Calculated properties

a (10-10)-oriented Ni3Ga2Al surface (P-3m1, No. 164) (10.5 Å slab) was studied in HSEsol, where its density of states within about 0.2 eV of the Fermi level equals 0.340 states/eV per atom.

Beryllium incorporated on the magnesium sublattice in pyrite-type MgO2 (1 of 16 replaced) was studied in HSE06 hybrid DFT, where its lattice constant a equals 4.798 Å, its mean distance from the doped site to its 6 nearest neighbours equals 1.909 Å and its change in volume per atom equals -2.168 %.

Within HSE06 hybrid DFT, the (010) surface of SrMn2F6 (C2/m) (8.1 Å film) (remark: not the ground state) is found to have a net magnetic moment of 1.11 μB per atom.

Within r2SCAN+rVV10, a (010)-oriented Ni2SnSb surface (Pbcm, No. 57) (10.2 Å slab) is found to have a work function of 4.63 eV.

Within r2SCAN meta-GGA, a neutral missing gold atom (site 4 of 6) in BaAu12 (C2/m, No. 12) (26-atom supercell, Au-rich conditions) (remark: doubtful: it includes the strain energy of another functional's geometry) is found to have a formation energy of 0.05 eV.

Within mBEEF, Cl substituting for Te in Sc3Sb2Te (P63/mmc) (1 in 6) is found to have a density of states within about 0.4 eV of the Fermi level of 0.450 states/eV per atom.

Within HSE06+D3(BJ), a sheet of Eu3Bi2S4F4 (I4/mmm) (1 layer) (remark: doubtful: it includes the strain energy of another functional's geometry) is found to have a formation energy of -2.40 eV per atom.

Within HSE06 hybrid DFT, Al substituting for N in CN (Pnnm) (1 in 16) is found to have a lattice constant a of 3.901 Å, a lattice constant b of 5.424 Å, a lattice constant c of 2.397 Å, a mean distance from the doped site to its 3 nearest neighbours of 1.871 Å and a change in volume per atom of 4.455 %.

Ta5Ru6Pt (Immm, No. 71) was studied in DFT (PBEsol), where its elastic Debye temperature equals 340.6 K.

SnPb5S3TeSe2 (Cm, No. 8) was studied in r2SCAN meta-GGA (remark: doubtful), where its hole mass (harmonic mean over directions) equals 0.174 m_e.

Within r2SCAN+D3(BJ), a neutral fluorine interstitial in CdZrF6 (Fm-3m, No. 225) (pure-element reservoirs, 32-atom supercell) is found to have a formation energy of 1.31 eV.

A neutral lanthanum interstitial in La4Pt3Au (Pmm2, No. 25) (pure-element reservoirs, 32-atom supercell) was studied in DFT (PBEsol) (remark: doubtful), where its formation energy equals 2.25 eV.

Within HSE06 hybrid DFT, a (100) film of ZrCoPt2 (about 8 Å thick ({110} on the underlying tetragonal axes), with Fe for the outermost Co) is found to have a calculated band gap of 0.00 eV.

Within DFT-LDA, a (100)-oriented dittmarite-type KH2NiPO5 surface (11.0 Å slab) is found to have an electron affinity of 4.41 eV.

Lu3Sc3Se4S4 (P-1, No. 2) was studied in MACE-MPA-0 (machine-learned potential), where its shear modulus (Hill average) equals 36.60 GPa, its Young's modulus (Hill average) equals 88.49 GPa, its highest zone-centre vibration of the computed cell equals 295.7 cm⁻¹, its energy of mixing from Sc3Se2S2 and Lu3Se2S2 in the C2/m structure equals 7.475 meV/atom, its Poisson's ratio (Hill average) equals 0.209 and its longitudinal speed of sound in a polycrystal equals 4.164 km/s.

a (010)-oriented CdSnO3 surface (P2_1/m, No. 11) (6.5 Å slab) was studied in SG4 (remark: doubtful: it includes the strain energy of another functional's geometry), where its surface energy equals 1.03 J/m².

Within HSE06 hybrid DFT, Ga2TeSe4 (I4/m, No. 87) is found to have a volume of 27.1 Å³ per atom.

Cl substituting for S (next to 2 Cd and 2 Mg) in Mg3Cd3S2Te4 (P1) (1 in 6) was studied in DFT (PBEsol) (remark: doubtful), where its substitution energy equals 0.59 eV.

Cu2SiSe3 (Cmc2_1, No. 36) was studied in HSE06 hybrid DFT, where its formation energy equals -0.42 eV per atom.

Within PET-OMat-S (machine-learned potential), a neutral indium-on-gallium antisite defect in In4Ga2P3As3 (P-4m2, No. 115) (pure-element reservoirs, 24-atom supercell) is found to have a formation energy of 0.22 eV.

Within HSE06 hybrid DFT, LaPd3Sn (Imma) is found to have a volume of 20.9 Å³ per atom.

Within r2SCAN meta-GGA, LaPd3Ni2 (P6/mmm, No. 191) is found to have a volume of 16.7 Å³ per atom.

Mg4La4Zn3CdIn4 (P-43m, No. 215) was studied in DFT (PBEsol), where its bulk modulus equals 55 GPa.

Sr2MgAg (P4/mmm) was studied in r2SCAN meta-GGA, where its lattice constant a equals 3.978 Å and its lattice constant c equals 8.351 Å.

Within DFT (PBEsol), a neutral nitrogen-on-zinc antisite defect in Ti3ZnN (P6_3/mmc, No. 194) (supercell of 30 atoms) is found to have a density of states within about 0.4 eV of the Fermi level of 0.580 states/eV per atom.

Within HSE06 hybrid DFT, phosphorus incorporated on the nickel sublattice in NiWO4 (P2/c, No. 13) (1 of 4 replaced) (remark: not the ground state) is found to have a substitution energy of 2.49 eV.

Cu substituting for Pd in SrMgPdAg (R3m) (1 in 8) was studied in r2SCAN meta-GGA, where its lattice constant a equals 4.618 Å, its lattice constant c equals 15.99 Å, its mean distance from the doped site to its 10 nearest neighbours equals 3.013 Å and its change in volume per atom equals 0.038 %.

Within MACE-MPA-0 (machine-learned potential), TaWN (P4/nmm, No. 129) is found to have an elastic constant C44 of 89.56 GPa, a Poisson's ratio (Hill average) of 0.359, a longitudinal speed of sound in a polycrystal of 5.150 km/s, a transverse speed of sound in a polycrystal of 2.413 km/s and an elastic Debye temperature of 349.5 K.

Within r2SCAN+rVV10, a neutral missing niobium atom (next to 8 Nb) in Nb3Mo (P4/mmm, No. 123) (supercell of 32 atoms) is found to have a density of states within about 0.4 eV of the Fermi level of 1.013 states/eV per atom.

Within PET-OMat-S (machine-learned potential), a neutral Cu vacancy (site 3 of 4) in Pt2NiCu9 (Cmmm) (24-atom cell, from the pure elements) is found to have a formation energy of 1.35 eV.

Within HISS+SOC, CrB-type NbB (Cmcm, No. 63) is found to have a density of states within about 0.4 eV of the Fermi level of 0.188 states/eV per atom.

Nb substituting for Ta in Ta4CuGa (P4/mcc) (1 in 16) was studied in DFT (PBEsol), where its substitution energy equals 0.02 eV.